First-principles data

an O vacancy in a stack of amorphous HfO2 between TiN(111) electrodes with 5.2 more O per nm², 9.4 Å from the electrode's outer plane at interface 1, in the amorphous HfO2, at a site bonded to 4 Hf, 8.6×10¹³ per cm² by LAK (remark: one site in one model; unstable Bader basins) → number of electrons donated to the metal gate by the defect, Bader partitioning 0.06
β-silicon nitride, silicon vacancy next to an interstitial hydrogen atom, lowest formation energy configuration for each q by DD-r²SCAN (remark: not checked against measurements) → lowest of the three principal elastic dipole components, charge -3, Fermi level pinned to the VBM (positive = lattice dilation) 2.7 eV, intermediate principal value of the elastic dipole tensor (positive = expansive) for charge state -3, Fermi level at the VBM 10.0 eV, largest principal value of the elastic dipole tensor in charge state -3 with the Fermi level at the VBM (positive for lattice expansion) 13.3 eV
amorphous In-Ga-Zn-O (In:Ga:Zn = 2:2:1), O atom (bonded to 1 In and 3 Ga; 3.90 Å from the defect) at interstitial H (charge -1; as a hydroxyl; nearest metals Zn at 2.5 Å, In at 2.7 Å, In at 2.8 Å, Ga at 2.9 Å and Zn at 2.9 Å) by HSE06 on r²SCAN geometries (remark: such values missed their lab check; a learned potential made the glass; it may ionize in a larger cell; metals trap two of the electrons, and in HSE06 such forms are almost never as stable as charge +1; includes a lasting rearrangement of the glass) → ¹⁷O quadrupolar coupling constant C_Q 2.27 MHz
3C-silicon carbide, substitutional boron impurity at the carbon site next to a substitutional phosphorus impurity at the silicon site, lowest formation energy configuration for each q by HSE06 hybrid DFT (remark: not checked against measurements) → ε(+1/0) − E_VBM at ΔV/V = -1.5% (hydrostatic) 0.191 eV, ε(+1/0) − E_VBM at ΔV/V = +1.5% (hydrostatic) 0.183 eV, (+1/0) transition level above the valence band maximum under -2% biaxial (001) in-plane strain, for the lowest-energy orientation 0.217 eV, (+1/0) transition level above the valence band maximum under +2% biaxial (001) in-plane strain, for the lowest-energy orientation 0.111 eV, CTL (+1/0) from the valence band edge at -1% strain, [110] uniaxial loading, most favourable orientation 0.191 eV, CTL (+1/0) from the valence band edge at +1% strain, [110] uniaxial loading, most favourable orientation 0.162 eV
amorphous In-Ga-O with In:Ga = 1:2, O atom (neighbours Ga at 1.85 Å (which has 4 O), Ga at 1.98 Å (5 O), In at 2.13 Å (5 O); 3.13 Å from the defect) at an O vacancy (charge 0; the missing O was bonded to 4 In; nearest metals In at 1.9 Å, In at 2.1 Å, In at 2.2 Å, Ga at 3.3 Å and In at 3.6 Å) by r²SCAN ΔSCF (remark: not checked against measurements; a learned potential made the glass) → O 1s BE shift vs. mean O BE of the defect-free film -0.26 eV
amorphous In-Ga-Zn oxide (In:Ga:Zn = 4:2:3), Zn atom (neighbours O at 1.90, 1.97, 2.00 and 2.06 Å; nearest metal Zn at 3.18 Å; 2.22 Å from the defect) at interstitial H (charge +1; as a hydroxyl; nearest metals Zn at 2.2 Å, Zn at 2.6 Å, In at 2.6 Å, In at 2.7 Å and In at 2.8 Å) by LAK ΔSCF on r²SCAN geometries (remark: not checked against measurements; a learned potential made the glass; without the cell's charged background, about 0.2 eV higher per unit of positive charge) → Zn 2p BE shift vs. mean Zn BE of the defect-free film 0.01 eV
amorphous In-Ga-Zn-O (In:Ga:Zn = 1:1:2), O atom (bonded to 1 Ga and 2 Zn; 3.14 Å from the defect) at interstitial H (charge +1; as a hydroxyl; nearest metals Zn at 2.5 Å, Zn at 2.6 Å, Zn at 2.6 Å, Zn at 2.9 Å and Zn at 3.0 Å) by r2SCAN meta-GGA (remark: such values missed their lab check; a learned potential made the glass; includes a lasting rearrangement of the glass) → ¹⁷O quadrupolar coupling constant C_Q 4.63 MHz, asymmetry parameter of the nuclear quadrupole interaction 0.75
Cl on S's site in free-standing monolayer 1T-SnS2 by HSE06 hybrid DFT (remark: such sites, shapes and spins missed their lab check) → N_↑ − N_↓ (q = +1) 0.0 μB, dNN(Cl–Sn), q = +1 2.76 Å, Bader charge of the Cl atom in charge state +1 -0.64 e, N_↑ − N_↓ (q = -1) 0.0 μB, dNN(Cl–Sn), q = -1 2.70 Å, Bader charge of the Cl atom in charge state -1 -0.65 e
amorphous In-Ga-Zn-O (In:Ga:Zn = 1:3:2), quenched sample no. 7, free of defects by HSE06 ΔSCF on r²SCAN geometries (remark: such values missed their lab check; a learned potential made the glass) → change in the mean O 1s − In 3d binding energy difference relative to crystalline In2O3 0.21 eV, offset of the mean oxygen 1s minus gallium 2p binding-energy difference from the crystalline beta-Ga2O3 value -0.15 eV, change in the mean O 1s − Zn 2p binding energy difference relative to crystalline ZnO -0.13 eV
Na + Pt system (two neutral atoms in free space), energies in the center-of-mass system, collision at zero impact parameter, lowest state found by scalar-relativistic CCSD(T) (remark: not checked against measurements; lacks spin-orbit coupling, which matters here) → distance of closest approach at 1 eV 1.833 Å, distance of closest approach at 3 eV 1.707 Å, distance of closest approach at 10 eV 1.488 Å, distance of closest approach at 30 eV 1.262 Å, distance of closest approach at 100 eV 1.000 Å
amorphous In-Ga-Zn-O (In:Ga:Zn = 5:1:6), In atom (with a share of the trapped electrons; neighbours O at 2.17, 2.18, 2.21 and 2.52 Å; nearest metal Zn at 2.73 Å; 3.26 Å from the defect) at interstitial H (charge -1; as a hydroxyl; nearest metals Zn at 2.3 Å, In at 2.6 Å, In at 2.8 Å, Zn at 2.9 Å and In at 2.9 Å) by LAK ΔSCF on r²SCAN geometries (remark: not checked against measurements; a learned potential made the glass; it may ionize in a larger cell; metals trap two of the electrons, and in HSE06 such forms are almost never as stable as charge +1; without the cell's charged background, about 0.2 eV higher per unit of positive charge) → In 3d BE shift vs. mean In BE of the defect-free film -0.64 eV
gas-phase ion-pair formation e⁻ + Ti(NMe2)(OH)2 → Ti(NMe2)(OH)⁺ + OH⁻ + e⁻ by ωB97M-V//ωB97X-D3(BJ) (remark: not checked against measurements) → reaction threshold energy from thermochemistry at 0 K 9.69 eV